{"formula": "SnCuAuTe3", "sg": "P21/m, No. 11", "xc": "GGA-PBEsol", "mean distance from the Au site to its 6 nearest neighbours [Å]": 2.848}
{"formula": "Na2AuBi3ZrS8", "sg": "C2/m", "xc": "HSE", "mean distance from the Au site to its 6 nearest neighbours [Å]": 2.907}